Computed values

| formula | space group | theory | remark | enthalpy of mixing ΔH_mix from the C2/m end members In₄PAs₃ and Al₄PAs₃ [meV atom⁻¹] |
|---|---|---|---|---|
| Al2In2PAs3 | C2/m | AM05 | doubtful: it includes the strain energy of another functional's geometry | 24.60 |